[r2SCAN+rVV10] Ti_5 on a bare (110)-oriented rutile TiO2 substrate, most stable structure that is 3D or stands on the surface (remark: depends on the slab's thickness): smallest Ti-Ti separation within the cluster = 2.60 Å, nearest-neighbour distance to surface O = 1.82 Å, cluster charge by Bader (QTAIM) partitioning = 4.62 e, net Hirshfeld spin moment of the cluster = 2.3 Bohr magnetons, adhesion energy of the cluster to the support, without cluster relaxation energy (positive = attractive) = 16.47 eV
[r2SCAN+rVV10] Ti_5 cluster on monolayer MoTe2, most stable flat-lying geometry (remark: the flat form isn't level): smallest Ti-Ti separation within the cluster = 2.36 Å, nearest-neighbour distance to surface Te = 2.66 Å, cluster charge by Bader (QTAIM) partitioning = 2.53 e, net Hirshfeld spin moment of the cluster = 4.7 Bohr magnetons, adhesion energy of the cluster to the support, without cluster relaxation energy (positive = attractive) = 5.92 eV